Calculated properties

Compound; Symmetry; System; Functional; Remark; Result
InF3; R-3c; under biaxial strain of -1% in the (0001) plane; DFT-r2SCAN; doubtful: the pseudopotential, basis or grid may have caused an error; "strain energy 0.685 meV per atom; mean in-plane normal stress in the tension-positive convention -0.234 GPa"
Sr2NiAuAl4; Amm2; under biaxial strain of -2% in the (001) plane; DFT-r2SCAN; doubtful; strain energy 8.598 meV per atom
TaWMo4CuIr; Pmm2; +1% biaxial strain in the (010) plane; DFT-r2SCAN; -; "strain energy 5.041 meV per atom; mean in-plane normal stress in the tension-positive convention 5.228 GPa"
AgCuHgGeS4; I-4; -2% uniaxial deformation along [100]; DFT-PBEsol; -; "strain energy 1.020 meV per atom; σ_uniaxial (tensile > 0) -0.751 GPa"
C8H8OS2; P-1; under biaxial strain of +1.5% in the (001) plane; MACE-MPA-0+D3(BJ) (machine-learned potential); doubtful: it relaxed to a cell whose proportions differ from the given one's by over 8%; "strain energy 0.357 meV per atom; mean in-plane normal stress in the tension-positive convention 0.354 GPa"
TiWPt2Al4; Pmm2; under biaxial strain of -2% in the (001) plane; PET-MAD-S 1.6 (machine-learned potential); -; "strain energy 10.96 meV per atom; mean in-plane normal stress in the tension-positive convention -6.012 GPa"
Ga2Sn4BiAs; Aem2; under biaxial strain of +2.4% in the (001) plane; DFT-HSE06; -; "strain energy 7.586 meV per atom; mean in-plane normal stress in the tension-positive convention 1.552 GPa"
ordered Hg0.8Zn0.2Se0.2Te0.8; I-4m2; under biaxial strain of +2% in the (001) plane; Stillinger-Weber (force field); -; "strain energy 4.289 meV per atom; mean in-plane normal stress in the tension-positive convention 1.076 GPa"
AuAg4CuSn4; Pm; under biaxial strain of +1% in the (001) plane; DFT-PBEsol; -; "strain energy 0.847 meV per atom; mean in-plane normal stress in the tension-positive convention 0.793 GPa"
In2Al4As3P3; P3m1; (0001) plane strained biaxially by +1.5%, remaining dimensions unchanged; PET-OMAD-S (machine-learned potential); -; "strain energy 5.251 meV per atom; mean in-plane normal stress in the tension-positive convention 2.335 GPa"
BaTi2O5; C2/m; [100]–[010] shear strain: +3.38%; DFT-r2SCAN; -; "strain energy 2.628 meV per atom; shearing stress (τ) 2.866 GPa"
cubic perovskite SrTiO3; -; [001]–[110] shear strain: +4.5%; rigid-ion Morse (force field); -; "strain energy 9.615 meV per atom; shearing stress (τ) 5.674 GPa"